Computed values

Task: estimate the HSE06 hybrid DFT result for F on O's site next to Sc on Mg's site in MgO [Fm-3m] (charge +1, spin 1/2, about C2v symmetry, nucleus: F with 5 Mg at 2.08 to 2.24 Å and 1 Sc at 2.26 Å, part of the defect, 2.26 Å from the atom with the most spin) (remark: in a test radical the isotropic part was over 25% off the all-electron value).
Answer: smallest-magnitude ¹⁹F HFC tensor principal component -22.1 MHz, middle-magnitude ¹⁹F HFC tensor principal component -24.5 MHz, principal fluorine-19 hyperfine coupling of greatest magnitude 70.8 MHz and core-polarisation correction to a_iso(¹⁹F) -15.9 MHz